First-principles data

pristine anatase TiO2(101), etch step CF3I(g) → CF3 (on 1 O and 1 Ti) + I (on 1 Ti) (CF3I breaking its C-I bond), A_cell = 1.16 nm² by r2SCAN+rVV10 -> scissile I–C bond length in the transition structure 2.98 Å, ν_imag(TS) (lower bound) 311 cm^-1